{"formula": "Cr4SbSe8", "sg": "R-3m, #166", "xc": "DFT (r2SCAN)", "(ρλ)_max (worst transport axis) [×10⁻¹⁶ Ω m²]": 139, "spin polarization of the current [%]": 90}
{"formula": "Mg2Cu3Ga2", "sg": "C2/m, #12", "xc": "DFT (r2SCAN)", "principal EFG component Vzz at the Mg site [×10²¹ V/m²]": -0.53, "Mg quadrupolar asymmetry parameter ηQ": 0.69, "Mg quadrupolar coupling magnitude [MHz]": 2.55, "highest Mg NQR frequency [MHz]": 0.711, "principal EFG component Vzz at the Ga site [×10²¹ V/m²]": -5.49, "Ga quadrupolar asymmetry parameter ηQ": 0.84}
{"formula": "RbPuIrO6", "sg": "C2/m", "xc": "DFT (r2SCAN)", "μ0M [T]": 0.067, "spin polarisation P(EF) [%]": 46}
{"formula": "Ru2GaSn", "sg": "Fm-3m", "xc": "DFT (r2SCAN)", "K0 [GPa]": 209}